Simulation summary

According to PBEsol, PdNi3Al4 (P4/mmm) has a DOS near EF (about ±0.2 eV) of 0.389 states/eV per atom.
At the SCAN level, Sr2FeTaO6 (P4/mmm) (+1.5% uniaxial strain along [100]) shows a DOS near EF (about ±0.2 eV) of 0.138 states/eV per atom, a spin polarisation near the Fermi level of -65.02 % and a maximum local spin moment of 4.007 μB.
At the optB88-vdW level, NaGaSSe (R3m) shows a DOS near EF (about ±0.2 eV) of 1.176 states/eV per atom and a ⟨vF⟩ of 2.237 10⁵ m/s.
According to rev-vdW-DF2, a sheet of WAsBr (+1% biaxial strain in its plane) (remark: doubtful) has a DOS near EF (about ±0.2 eV) of 0.302 states/eV per atom.
According to PBE+D3(BJ), hcp copper (P63/mmc) (+1.6% biaxial strain in (0001), no Poisson relaxation) has a DOS near EF (about ±0.2 eV) of 0.326 states/eV per atom, a ⟨vF⟩ of 9.891 10⁵ m/s and an E(ε) − E(0) of 5.776 meV/atom.
According to PBE, Ta2Nb3N5 (P-6m2) (+2.4% biaxial strain in (0001), no Poisson relaxation) (remark: doubtful) has a DOS near EF (about ±0.2 eV) of 0.090 states/eV per atom.
According to PBEsol, B2 AlNi (Pm-3m) has a DOS near EF (about ±0.2 eV) of 0.418 states/eV per atom and a ⟨vF⟩ of 7.289 10⁵ m/s.
According to PBE, Co3Pt2Ni3 (P4mm) has a DOS near EF (about ±0.2 eV) of 1.180 states/eV per atom, a spin polarisation near the Fermi level of -65.50 % and a maximum local spin moment of 1.830 μB.
At the PBE level, Li3Ga (Fm-3m) (+1% strain applied along the [111] axis) shows a DOS near EF (about ±0.2 eV) of 0.402 states/eV per atom, a ⟨vF⟩ of 8.046 10⁵ m/s, an E(ε) − E(0) of 0.292 meV/atom and an axial stress under uniaxial loading (tensile positive) of 0.584 GPa.
According to PBE, K2ZrMoO6 (P4/mmm) has a DOS near EF (about ±0.2 eV) of 0.113 states/eV per atom.
According to vdW-DF2, Mg2Cd (Fm-3m) has a DOS near EF (about ±0.2 eV) of 0.517 states/eV per atom and a ⟨vF⟩ of 9.061 10⁵ m/s.
At the PW91 level, an ultrathin sheet of NbO2 (niobium dioxide) (uniaxial strain εxx = -0.8%, x ∥ shortest lattice vector) (remark: doubtful: the cells may differ in a second way, such as a distortion that only some of them made, so their differences needn't come from the stated change) shows a DOS near EF (about ±0.2 eV) of 0.529 states/eV per atom.
According to SCAN, Nb4AsP3 (Pmm2) (+2% isotropic strain within the (001) plane) has a DOS near EF (about ±0.2 eV) of 0.133 states/eV per atom.
At the PBE level, an ultrathin sheet of Ti2SSe3 (in-plane uniaxial ε = -1.5%, ⊥ shortest lattice translation) (remark: doubtful) shows a DOS near EF (about ±0.2 eV) of 0.271 states/eV per atom.
According to PBEsol, FeCoTe2 (Imm2) (-1.2% isotropic strain within the (001) plane) has a DOS near EF (about ±0.2 eV) of 0.871 states/eV per atom, a spin polarisation near the Fermi level of -8.61 %, a maximum local spin moment of 1.567 μB, an E(ε) − E(0) of 3.273 meV/atom and a mean in-plane normal stress in the tension-positive convention of -2.645 GPa.
At the PBE level, ScCo3P2 (P6/mmm) shows a DOS near EF (about ±0.2 eV) of 0.640 states/eV per atom, a spin polarisation near the Fermi level of 14.02 % and a maximum local spin moment of 0.053 μB.